DFT results

At the r2SCAN+D3(BJ) level, GeSbSe3 (R-3) (remark: without LO-TO splitting) shows a highest zone-center phonon frequency of 322 cm-1.
At the r2SCAN+SOC level, MgHfAg4 (Cmmm) shows a density of states within about 0.4 eV of the Fermi level of 0.364 states/eV per atom.
At the HSE06+D3(BJ) level, YBr2Cl (P1) shows a calculated smallest direct gap of 5.275 eV and a hole mass (harmonic mean over directions) of 1.078 m_e.
At the BEEF-vdW level, TaV3Pt4Al4 (P-43m) shows a volume of 17.6 Å³/atom.